Simulation summary

According to r2SCAN+rVV10 with HSE06 band edges, 1L-CdBr2/1L-PdS2 (remark: this method failed a lab check: barrier for holes) has a VBO (PdS2 − CdBr2) of 1.73 eV.

At the r2SCAN+rVV10 with HSE06 band edges level, ZrSSe on WSTe (remark: unreliable, as it has next to no gap; this method failed a lab check: barrier for holes) shows a VBO (WSTe − ZrSSe) of 1.10 eV.

According to r2SCAN+rVV10 with HSE06 band edges, 1L-MoSeTe/1L-PtSeTe (remark: this method failed a lab check: barrier for holes) has a VBO (PtSeTe − MoSeTe) of 0.251 eV.

At the r2SCAN+rVV10 with HSE06 band edges level, 1L-LaOI/1L-MoTe2 (remark: this method failed a lab check: barrier for holes) shows a VBO (MoTe2 − LaOI) of 1.94 eV.